[HSE06] GaSnSbO6 (space group #65): calculated Eg = 2.99 eV
[HSE06] RbKTa2Te2O12 (space group P312): calculated Eg = 4.13 eV